Calculated properties

crystal & space group & system & method & remark & result \\
\hline
the gas-phase ion-pair formation e⁻ + TeOBr2 → TeBr2⁺ + O⁻ + e⁻ & - & - & ωB97M-V//ωB97X-D3(BJ) & not checked against measurements & thermochemical onset at 0 K 10.50 eV \\
pair of neutral Ar and Bi atoms in vacuum & - & lowest electronic state found, classical scattering by the repulsive part of the potential, Ar striking Bi at rest, by laboratory energy & scalar-relativistic r²SCAN & not checked against measurements & nuclear stopping power per unit atomic number density at 119 eV 163 eV Å²; nuclear stopping power per unit atomic number density at 357 eV 292 eV Å²; nuclear stopping power per unit atomic number density at 1191 eV 511 eV Å²; nuclear stopping power per unit atomic number density at 3573 eV 780 eV Å² \\
thermal ALD of TiAl on Al-terminated γ-TiAl(110) from TiF4, then AlI3, then H2 & - & doses: 10 Pa for 2 s then 100 Pa for 10 s then 100 Pa for 10 s, with 5 s purges & a mean-field microkinetic model on optB88-vdW//rev-vdW-DF2 (worse than guessing on published processes) & this model missed its lab check; saturation is unsure, as dense layers rebuild the surface; no growth of TiAl; that may be false, as this functional puts deposition too far uphill; the outcome rests on a by-product's vapour pressure, which is very unsure & net Al gain per ALD cycle at a substrate temperature of 200 °C 0.00 atoms/nm²; net Ti gain per ALD cycle at a substrate temperature of 200 °C 0.00 atoms/nm² \\
third intermediate in the aqueous cleavage of the Si-N bond of Si(NH2)3-N(SiH3)2 (a cluster model of silicon nitride) by HF with acetic acid & - & 3 further explicit waters, etchant at 1 mol/L, its parts already together, associative path; at this point: adduct & B3LYP-D4/C-PCM & - & interatomic distance r(Si-N) for the bond to the departing group 1.813 Å \\
the reaction SiO* → O* + Si* on Mo(110) & - & - & RPBE//rev-vdW-DF2 & not checked against measurements & reaction energy with each species adsorbed separately -0.95 eV \\
α-quartz SiO2 & P3221 & Mg on Si's site next to a vacancy of O, charge -2 & r2SCAN & such values missed their lab check & initial-state O 1s core-level shift ΔE$_{B}$ with respect to the perfect crystal for the atom at 2.2 Å from the defect centre -4.02 eV; initial-state ΔE$_{B}$(O 1s), defective minus perfect crystal, for a single atom 2.3 Å from the defect centre (lower signed value of 2 site types there) -3.97 eV; initial-state O 1s core-level binding energy shift relative to the pristine crystal for an atom 2.3 Å from the defect center (higher value of 2 inequivalent site types at that distance) -3.89 eV; initial-state O 1s core-level shift ΔE$_{B}$ with respect to the perfect crystal for the atom at 3.0 Å from the defect centre -2.24 eV; initial-state O 1s core-level shift ΔE$_{B}$ with respect to the perfect crystal for the atom at 3.2 Å from the defect centre -2.14 eV; initial-state ΔE$_{B}$(O 1s), defective minus perfect crystal, for a single atom 3.3 Å from the defect centre (lower signed value of 2 site types there) -2.05 eV \\
clean TiN(100) surface & - & surface Ti atom (bonded to 5 N, and to O of the adsorbate; 0.1 Å below the adsorbate-free surface's top heavy atom; one of 3 alike) beside intact adsorbed tricarbonyl(1,3-cyclohexadiene)ruthenium, coverage 0.86 per nm² & r²SCAN ΔSCF on r²SCAN+rVV10 geometries & its lab check passed, but had no case like this & Ti 2p3/2 BE shift from the substrate signal 0.18 eV; Ti 2p3/2 XPS shift due to initial-state effects, measured from the substrate's own peak 0.27 eV; Ti 2p3/2 XPS shift due to final-state effects, measured from the substrate's own peak -0.09 eV \\
pair of neutral Ne and Pt atoms in vacuum & - & lowest electronic state found, classical scattering by the repulsive part of the potential, by centre-of-mass energy & scalar-relativistic ωB97M-V & not checked against measurements & diffusion cross-section Q⁽¹⁾ at E = 100 eV 3.42 Å²; diffusion cross-section Q⁽¹⁾ at E = 300 eV 2.09 Å²; diffusion cross-section Q⁽¹⁾ at E = 1000 eV 1.09 Å²; diffusion cross-section Q⁽¹⁾ at E = 3000 eV 0.540 Å² \\
SiCl$_{3}$OC(CH$_{3}$)(CHC(CH$_{3}$)(O))* → SiCl$_{2}$OC(CH$_{3}$)(CHC(CH$_{3}$)(O))* + Cl* on Si-terminated NiSi$_{2}$(111) & - & - & harmonic transition-state theory on r²SCAN+rVV10//rev-vdW-DF2 & the same calculation in rev-vdW-DF2 missed its lab check on barriers; a lower, chelated state may have been missed & log10 of the rate constant of the forward reaction in s⁻¹ at 200 °C 1.3; log10 of the rate constant of the forward reaction in s⁻¹ at 300 °C 3.2; log10 of the rate constant of the forward reaction in s⁻¹ at 400 °C 4.6 \\
vacant O site near the interface of (001)-oriented monoclinic HfO$_{2}$ on amorphous SiO$_{2}$ & - & 2.5 Å into the monoclinic HfO2 from interface 1, total charge 0, reaction: among the atoms of the O vacancy + H2, a step that breaks Hf-H and forms Hf-H and Hf-H & HISS & one path at one site in one model; the path dips below its end; the products have a lower arrangement; not checked against measurements & energy of the final state with respect to the neutral site plus free H$_{2}$ -0.73 eV \\
amorphous Al2O3 with 7.2 F per nm² & - & C atom (bonded to 3 H and Al; one of 2 alike) of intact adsorbed AlMe2Cl, coverage 0.90 per nm² & r²SCAN on r²SCAN+rVV10 geometries & one small patch, and a learned potential made the glass; the surface is metastable, as it has a lower form; a bond of the surface opens & ground-state partial charge on C from Bader analysis -0.70 e; Bader charge on core-ionised C, counting the hole's positive charge -1.38 e; adsorbate's uptake of Bader electrons in response to core ionisation (overstates the charge transfer) 0.07 \\
pair of neutral Mo and Xe atoms in vacuum & - & lowest electronic state found, head-on collision, by centre-of-mass energy & scalar-relativistic PBE0 & not checked against measurements & r$_{min}$(E = 1 eV) 2.541 Å; r$_{min}$(E = 3 eV) 2.235 Å; r$_{min}$(E = 10 eV) 1.875 Å; r$_{min}$(E = 30 eV) 1.580 Å; r$_{min}$(E = 100 eV) 1.264 Å; r$_{min}$(E = 300 eV) 0.980 Å \\
Ir(211): cyclo[CCH$_{2}$CH$_{2}$CCHCH$_{2}$CH$_{2}$CH]* → cyclo[CCCH$_{2}$CH$_{2}$CCHCH$_{2}$CH$_{2}$]* + H* & - & - & rev-vdW-DF2 & not checked against measurements & reaction energy with each species adsorbed separately -0.88 eV \\
GaEt3 adsorbed on a free monolayer of h-BN & - & coverage 0.74 per nm², intact & ωB97M-V//r²SCAN+rVV10 & not checked against measurements & binding energy to the surface (negative if bound) -0.80 eV \\
the reaction NH* → H* + N* on Mo/Si-terminated tetragonal MoSi2(110) & - & - & rev-vdW-DF2 & this method missed its lab check & activation energy from the adsorbed reactant 1.36 eV \\
heavily doped InGaZnO$_{4}$ (R3m) in which 1.4×10²¹ tungsten atoms per cm³ replace 11.1% of the zinc atoms & - & crystal with Ga and Zn in separate layers, periodic array of neutral dopants, at the undoped r2SCAN lattice, site symmetry m, no spin-orbit coupling & r2SCAN & not checked against measurements & majority-spin VB edge shift (doped − undoped), lowest split level -0.213 eV; spectral weight of the lowest majority-spin VBM-derived level 60 %; doping-induced valence-band-edge shift ΔE$_{v}$ for the second-lowest split component (majority spin) 4.489 eV; spectral weight of the second-lowest-energy component of the split valence band maximum in the majority-spin channel 12 % \\